First-principles data

ordered Hf0.75Zr0.25O2 (I-42m, tetragonal), [001] axis strained uniaxially by +3%
functional: DFT (PBEsol)
average lateral strain: -0.320 %

ordered Sc0.25In0.25Al0.5N (I-4, tetragonal), [001] axis strained uniaxially by +2.4%
functional: DFT (PBEsol)
average lateral strain: -0.905 %

Mn2Fe2PtNi5 (P4mm, tetragonal), [001] axis strained uniaxially by +1%
functional: DFT (PBE)
average lateral strain: -0.435 %

Cu2MnGaSe4 (I-4, tetragonal), [001] axis strained uniaxially by -1%
functional: DFT (PBEsol)
average lateral strain: 0.430 %